First-principles data

r2SCAN+D3(BJ) gives a 2D slab of orthorhombic InGaSe$_2$ in Pmma (2 monolayers) an ionization energy of 5.79 eV. r²SCAN gives the (110) surface of W2Rh3Zn in P4/mmm (5.9 Å film) a calculated band-gap energy of 0.00 eV. TM gives neutral Cd on the Hg site (Cd$_{Hg}$) (next to 3 S and 1 Se) in monoclinic CdHgSSe in Cm (32-atom simulation cell, with respect to the elemental phases) (remark: doubtful: it includes the strain energy of another functional's geometry) an energy of formation of -0.92 eV. BEEF-vdW gives Au on the Cu site (Au$_{Cu}$) in hexagonal BaCuSn in P6$_3$/mmc (on 1 of 8 sublattice sites) (remark: doubtful: it includes the strain energy of another functional's geometry) an energy of substitution of -0.84 eV. r²SCAN gives Ag2SnSTe2 in Cmc21 a median of the optical transition energies of 3.081 eV. PET-OMat-S (machine-learned potential) predicts that TaW4Mo4 in I4/mmm has a bulk modulus K of 266 GPa. HSE06 predicts that Br substituting for C in Nb2GaC MAX phase in P63/mmc (1 in 8) has a DOS within ~0.4 eV of E$_F$ of 0.363 states/eV per atom. PET-OMat-S (machine-learned potential) predicts that orthorhombic Pb$_3$CdSeTe$_3$ in Amm2 has a lowest optical-branch frequency at the BZ center (negative for an imaginary mode) of 25.59 1/cm.